First-principles data

compound & space group & system & method & remark & result \\
\hline
ScZrCu$_{4}$Ga$_{2}$ (11$\bar{2}$0) & #187 & 4.2 Å thick layer & DFT-PBEsol & - & density of states within about 0.2 eV of the Fermi level 0.662 states/eV per atom \\
ZrVTe4 & P2/m & sheet, 1 layer & HSE06+D3(BJ) & doubtful & density of states within about 0.2 eV of the Fermi level 0.231 states/eV per atom; spin polarisation near the Fermi level 28.24 % \\
Rh$_{5}$Pt$_{3}$ (110) & #123 & 9.6 Å thick layer & DFT-HSE06 & doubtful & density of states within about 0.2 eV of the Fermi level 1.075 states/eV per atom \\
V$_{2}$Sn (100) & #139 & 8.1 Å thick layer & r2SCAN+rVV10 & - & density of states within about 0.2 eV of the Fermi level 0.818 states/eV per atom \\